Simulation summary

Interstitial O in reidite (ZrSiO4) in I41/a was studied in HSE06 hybrid DFT, where its ε(2+/+) − E<sub>v</sub> equals 0.21 eV, its E<sub>c</sub> − ε(2+/+) equals 5.77 eV, its ε(+/0) − E<sub>v</sub> equals 1.03 eV, its E<sub>c</sub> − ε(+/0) equals 4.94 eV, its ε(0/2-) − E<sub>v</sub> equals 3.17 eV and its E<sub>c</sub> − ε(0/2-) equals 2.81 eV.
Within DD-RSH-CAM, interstitial chlorine in zircon-type hafnium orthosilicate is found to have an ε(5+/4+) − E<sub>v</sub> of 1.11 eV, an E<sub>c</sub> − ε(5+/4+) of 7.81 eV, an ε(+/0) − E<sub>v</sub> of 3.75 eV, an E<sub>c</sub> − ε(+/0) of 5.16 eV, an ε(0/-) − E<sub>v</sub> of 3.77 eV and an E<sub>c</sub> − ε(0/-) of 5.15 eV.
Interstitial copper adjacent to carbon at the oxygen position in alpha-aluminium oxide in R-3c was studied in PBE0 (remark: the host may rearrange around C_O–Cu_i(-3); a level of C_O–Cu_i may be missing), where its ε(-/3-) − E<sub>v</sub> equals 8.33 eV.
A missing chlorine atom in monoclinic Sr<sub>2</sub>(CN<sub>2</sub>)Cl<sub>2</sub> in C2/m was studied in HSE06 hybrid DFT, where its ε(+/0) − E<sub>v</sub> equals 3.80 eV, its E<sub>c</sub> − ε(+/0) equals 1.66 eV, its ε(0/-) − E<sub>v</sub> equals 4.77 eV and its E<sub>c</sub> − ε(0/-) equals 0.70 eV.
Within DD-RSH-CAM, tin at the indium position in tetragonal CuIn<sub>3</sub>P<sub>2</sub>Te<sub>2</sub> in P-4m2 (1d position, fractional coordinates 0, 0, 0.5) is found to have an ε(+/0) − E<sub>v</sub> of 0.97 eV and an E<sub>c</sub> − ε(+/0) of 0.00 eV.
Within r2SCAN with HSE06 band edges, iron at the carbon position in 4H-carborundum (2a (0, 0, 0.19)) is found to have an ε(0/-) − E<sub>v</sub> of 3.05 eV, an E<sub>c</sub> − ε(0/-) of 0.09 eV, an ε(-/2-) − E<sub>v</sub> of 3.08 eV and an E<sub>c</sub> − ε(-/2-) of 0.06 eV.
Within r2SCAN with HSE06 band edges, barium at the potassium position in palmierite (lead potassium sulfate) (remark: further charges may be stable) is found to have an ε(+/0) − E<sub>v</sub> of 5.00 eV and an E<sub>c</sub> − ε(+/0) of 1.07 eV.
Within HSE06 hybrid DFT, mercury on the germanium site in orthorhombic Hg<sub>2</sub>GeO<sub>4</sub> in Fddd is found to have an ε(-/2-) − E<sub>v</sub> of 1.64 eV and an E<sub>c</sub> − ε(-/2-) of 0.64 eV.
Tellurium on the chlorine site in orthorhombic GaTeCl in Pnnm was studied in DD-RSH-CAM, where its ε(2+/+) − E<sub>v</sub> equals 0.40 eV, its E<sub>c</sub> − ε(2+/+) equals 3.20 eV, its ε(+/0) − E<sub>v</sub> equals 1.32 eV, its E<sub>c</sub> − ε(+/0) equals 2.28 eV, its ε(0/-) − E<sub>v</sub> equals 2.14 eV and its E<sub>c</sub> − ε(0/-) equals 1.45 eV.
Within HSE06 hybrid DFT, carbon at the oxygen position adjacent to aluminum at the indium position in bixbyite indium sesquioxide is found to have an ε(4+/2+) − E<sub>v</sub> of 2.25 eV and an E<sub>c</sub> − ε(4+/2+) of 0.35 eV.
Within HSE06 hybrid DFT, S on C's site next to S on C's site in C in Fd-3m is found to have an ε(2+/+) − E<sub>v</sub> of 2.88 eV, an E<sub>c</sub> − ε(2+/+) of 2.42 eV, an ε(+/0) − E<sub>v</sub> of 3.22 eV, an E<sub>c</sub> − ε(+/0) of 2.08 eV, an ε(0/-) − E<sub>v</sub> of 3.97 eV and an E<sub>c</sub> − ε(0/-) of 1.33 eV.
Fluorine at the oxygen position in monoclinic lutetium disilicate in C2/m (direct coordinates 0 0 0.5, Wyckoff symbol 2c) was studied in HSE06 hybrid DFT, where its ε(+/-) − E<sub>v</sub> equals 5.14 eV and its E<sub>c</sub> − ε(+/-) equals 1.40 eV.